First-principles data

YMnAl<sub>3</sub> in Pnma; r2SCAN; electrons per atom (filled shells, Y 4d): 2.2; band centre from the Fermi level (filled shells, Y 4d): -1.98 eV; electrons per atom (filled shells, Mn 3d): 5.8; band centre from the Fermi level (filled shells, Mn 3d): -2.63 eV; electrons per atom (filled shells, Al 3p): 2.3; band centre from the Fermi level (filled shells, Al 3p): -3.07 eV
EuMnRhGe<sub>2</sub> in I-4m2; r2SCAN; electrons per atom (filled shells, Eu 5d): 1.8; band centre from the Fermi level (filled shells, Eu 5d): -3.28 eV; electrons per atom (filled shells, Eu 4f): 6.8; band centre from the Fermi level (filled shells, Eu 4f): -0.28 eV; electrons per atom (filled shells, Mn 3d): 5.6; band centre from the Fermi level (filled shells, Mn 3d): -2.91 eV
Rh<sub>4</sub>Ir<sub>5</sub> in I4/mmm; r2SCAN; electrons per atom (filled shells, Rh 4d): 8.1; band centre from the Fermi level (filled shells, Rh 4d): -3.29 eV; electrons per atom (filled shells, Ir 5d): 7.8; band centre from the Fermi level (filled shells, Ir 5d): -3.91 eV
ZrIrAl in Pnma; r2SCAN; electrons per atom (filled shells, Zr 4d): 2.9; band centre from the Fermi level (filled shells, Zr 4d): -2.80 eV; electrons per atom (filled shells, Ir 5d): 8.1; band centre from the Fermi level (filled shells, Ir 5d): -3.34 eV; electrons per atom (filled shells, Al 3p): 2.3; band centre from the Fermi level (filled shells, Al 3p): -3.55 eV